First-principles data

compound	space group	case	expt.	theory	remark	surface formation energy [J/m²]
Al2MgSi2(11-20) surface	P-3m1	8.1 Å thick	-	PET-OMat-S (machine-learned potential)	-	0.88
rock-salt TiN	Fm-3m	(110) surface, 9.0 Å film	-	DFT-r2SCAN	-	2.91
SnCdS3(11-20) surface	R-3	6.6 Å thick	-	DFT-PBEsol	doubtful: it includes the strain energy of another functional's geometry	0.33
Y2O3	R-3c	(0001) surface, 7.5 Å film	Y2O3 (cubic, Ia-3): mean surface energy 1.66 J/m² (surface enthalpy)	DFT-PBEsol	-	1.49